DFT results

According to LAK on r2SCAN geometries, an O vacancy (charge +1; the missing O was bonded to 2 In, 1 Ga and 1 Zn; nearest metals In at 2.1 Å, Zn at 2.2 Å, In at 2.4 Å, Ga at 3.0 Å and Zn at 3.1 Å) in amorphous In-Ga-Zn oxide (In:Ga:Zn = 1:3:2) (remark: not checked against measurements; a learned potential made the glass; this form is never the stable one in HSE06) has an rms width of the whole ESR spectrum from In, Ga and H hyperfine coupling of 239.6 mT, a standard deviation of the full EPR spectrum due to In, Ga and H hyperfine splittings excluding the largest-contributing nucleus of 18.2 mT and a normalized participation ratio of the spin density (~170-atom cell) of 0.063.